First-principles data

With vdW-DF-cx, we obtain for a sheet of HfSnS3Se [Cm] (1 layer) (remark: doubtful: it includes the strain energy of another functional's geometry) a formation energy of -0.94 eV per atom.
With DFT-LDA, we obtain for a V_Co^0 center (site 2 of 2) in Co3NiSi8 [I4/mmm] (24-atom supercell) a density of states within about 0.4 eV of the Fermi level of 0.258 states/eV per atom.
With SevenNet-l3i5 (machine-learned potential), we obtain for RuFe2Ni [P4/mmm] a volume of 12.1 Å³ per atom.
Calculations on a SnSi2(110) slab [I4/mmm] (11.8-Å-thick slab) with SCAN yield a calculated band gap of 0.00 eV.
Calculations on monoclinic zirconium dioxide [P2_1/c] with DFT (PBEsol) yield a shortest distance between two atoms of 2.052 Å.
Calculations on WRuO4 [Cmmm] with DFT (PBEsol) (remark: without LO-TO splitting) yield a highest zone-center phonon of 775 cm⁻¹.
With vdW-DF-cx, we obtain for a SnGeSb2Te5(010) slab [Cm] (9.3-Å-thick slab) a work function of 4.73 eV.
Calculations on a Cd_Na center in NaScO2 [R-3m] (+4.5% biaxial strain in the (0001) plane, 1/7 doping) with PBE+D2 (remark: doubtful) yield a net spin moment of the cell of 0.483 μB and a largest spin moment on one atom of 0.093 μB.
With DFT (PBE), we obtain for a niobium diarsenide(010) slab [C2/m] (6.8-Å-thick slab) a work function of 4.47 eV.
Calculations on hexagonal close-packed aluminum with DFT (PBE) (remark: doubtful) yield a density of states within about 0.4 eV of the Fermi level of 0.378 states/eV per atom.
With r2SCAN meta-GGA, we obtain for a thin film exposing the (001) face of nickel monosilicide (ca. 11 Å thick, outermost nickel exchanged for palladium) a work function of 4.57 eV.
Calculations on Cl substituting for Te (next to 1 Al and 3 Cr) in CuCr4AlTe8 [I-4m2] (1 in 16) with DFT (PBE) (remark: doubtful: the moment doesn't fit the electron count, so bands are partly filled on this k-mesh) yield a net spin moment of the cell of 24.89 μB and a largest spin moment on one atom of 3.207 μB.
With PET-OMat-S+D3(BJ) (machine-learned potential), we obtain for the (11-20) surface of wurtzite ZnS [P63mc] (3.8 Å film) a surface energy of 0.55 J/m².
Calculations on a LaIrP(110) slab [I4_1md] (5.8-Å-thick slab) with PET-OMAD-S (machine-learned potential) yield a surface energy of 1.15 J/m².
Calculations on a Te_I center (next to 3 Ni) in a sheet of FeNiI4 (6.25% Te substitution) with revPBE (remark: doubtful: the moment doesn't fit the electron count, so bands are partly filled on this k-mesh) yield a calculated gap between filled and empty levels of 0.000 eV.
Calculations on P substituting for O in CdO [Fm-3m] (1 in 16) with DFT-LDA yield a density of states within about 0.4 eV of the Fermi level of 0.170 states/eV per atom.
With PET-OMat-S (machine-learned potential), we obtain for a Si_Ga center (next to 1 As and 3 P) in Ga3PAsSb [P3m1] (1/12 substitution) a substitution energy of 1.16 eV.
With DFT (PBE), we obtain for TiMoN2 [P-3m1] (remark: doubtful) a density of states within about 0.2 eV of the Fermi level of 0.274 states/eV per atom.
With optB88-vdW, we obtain for hcp hafnium [P6_3/mmc] a density of states within about 0.2 eV of the Fermi level of 0.809 states/eV per atom and a mean Fermi velocity of 3.935 10⁵ m/s.
Calculations on ZrTi4N5 [C2/m] with DFT (PBEsol) yield a lattice constant a of 10.05 Å, a lattice constant b of 3.025 Å, a lattice constant c of 7.427 Å, a density of 5.957 g/cm³, a mean distance to the nearest neighbour of 2.085 Å and a β of the conventional cell of 119.4 °.
With DFT (PBE), we obtain for CdZnSnGeO6 [R3] a calculated widest gap near the Fermi level of 1.521 eV and a calculated gap between filled and empty levels of 1.521 eV.
Calculations on Ti2SiGe [Pmn2_1] with DFT (PBEsol) yield a density of states within about 0.2 eV of the Fermi level of 0.297 states/eV per atom.
Calculations on LaY3O4I4 [I4mm] with vdW-DF-cx yield a volume of 23.9 Å³ per atom.
With DFT (PBEsol), we obtain for a GaAlO3(0001) slab [R-3] (8.8-Å-thick slab) an electron affinity of 2.96 eV.